ordered K0.5Na0.5CuSe in #164 | r²SCAN | lattice constant a 4.131 Å | length of lattice vector c 8.869 Å | theoretical density 4.398 g/cm3 | avg. NN distance rNN 2.671 Å
InPt5 in #189, (0001) in-plane biaxial strain of +1.6% | GGA-PBEsol (remark: without LO-TO splitting) | top zone-centre optical mode 185 1/cm
Pt2Se3S in P2/m | rVV10 | average distance between S and its 3 nearest neighbours 2.456 Å | average distance between Se and its 3 nearest neighbours 2.559 Å
AgAu3Cu2 in #12 | r²SCAN | density of electronic states g(E) within roughly 0.4 eV on either side of the Fermi level 0.265 states/eV per atom | G_VRH 27.90 GPa | aggregate Young's modulus Y (VRH) 78.61 GPa | maximum phonon frequency at Γ (simulation cell) 184.4 1/cm | Poisson's ratio νH in the Hill approximation 0.409 | polycrystalline longitudinal sound velocity 3.508 km/s